{"formula": "bixbyite (Ia-3) In2O3 with a hydroxylated (111) face carrying bridging OH at an areal density of 3.4 nm⁻²", "case": "surface In atom (bonded to 5 O, and to N of the adsorbate; 1.1 Å below the adsorbate-free surface's top heavy atom; one of 2 alike) beside the adsorbed product of the step O-H* + Sn(NMe2)4 → O-Sn(NMe2)3* + HNMe2, coverage 0.56 per nm²", "xc": "r2SCAN ΔSCF on r2SCAN+rVV10 geometries", "remark": "its lab check passed, but had no case like this; the product may have lower forms", "In 3d5/2 chemical shift referenced to the substrate's own In 3d5/2 line [eV]": -0.09, "initial-state contribution to the In 3d5/2 core-level shift relative to the substrate peak [eV]": -0.08, "In 3d5/2 XPS shift due to final-state effects, measured from the substrate's own peak [eV]": -0.01}